* Pt2Zn3 (P63/mmc), in the unit cell of Pt2Sn3: PBEsol mean nearest-neighbour distance 2.746 Å, average distance from the Zn site to its first coordination shell 3.000 Å